First-principles data

6-atom Au cluster on TiN(111) terminated by a complete F layer at the positions of the next N layer, lowest-energy structure found, unreacted with the surface | RPBE (remark: the same calculation in r2SCAN+rVV10 missed its lab check; the intact adatom is only metastable; a larger cell may hold a lower, longer shape; an idealized termination) | E_b = [n E_adatom/slab − E_cluster/slab − (n − 1) E_slab]/n: 1.61 eV
Au_6 on clean RuAl(110), lowest-energy structure found, unreacted with the surface | RPBE (remark: the same calculation in r2SCAN+rVV10 missed its lab check; a larger cell may hold a lower, longer shape) | E_b = [n E_adatom/slab − E_cluster/slab − (n − 1) E_slab]/n: 0.06 eV | dissociation energy for loss of one atom as an isolated adatom: 0.03 eV | energy per atom above the bulk-metal reference: -0.29 eV | mean adsorption energy per atom relative to free atoms (positive = exothermic): 2.74 eV | binding energy relative to separate adsorbed clusters of 4 and 2 atoms (positive if bound): 0.01 eV | binding energy relative to separate adsorbed clusters of 3 and 3 atoms (positive if bound): -0.03 eV
2-atom Fe nanocluster on ML h-BN, lowest-energy structure found, unreacted with the surface | r2SCAN+rVV10 (remark: this method missed its lab check) | E_b = [n E_adatom/slab − E_cluster/slab − (n − 1) E_slab]/n: 0.82 eV | dissociation energy for loss of one atom as an isolated adatom: 1.64 eV | energy per atom above the bulk-metal reference: 3.68 eV | mean adsorption energy per atom relative to free atoms (positive = exothermic): 1.20 eV
a 6-atom Mg cluster on Ag(111), lowest form found, unreacted with the surface | GGA-PBEsol (remark: the same calculation in r2SCAN+rVV10 missed its lab check) | E_b = [n E_adatom/slab − E_cluster/slab − (n − 1) E_slab]/n: 0.11 eV | dissociation energy for loss of one atom as an isolated adatom: 0.25 eV | energy per atom above the bulk-metal reference: -0.01 eV | mean adsorption energy per atom relative to free atoms (positive = exothermic): 1.73 eV | binding energy relative to separate adsorbed clusters of 4 and 2 atoms (positive if bound): 0.52 eV | binding energy relative to separate adsorbed clusters of 3 and 3 atoms (positive if bound): 0.33 eV